Task: estimate the PBEsol result for hexagonal NbTi<sub>8</sub> (P6/mmm, hexagonal).
Answer: magnetic moment 0.00 μ_B/atom

Q: What does r2SCAN give for tetragonal In<sub>3</sub>MgBa (I-4m2, tetragonal)?
A: The formation enthalpy is -0.50 eV atom⁻¹.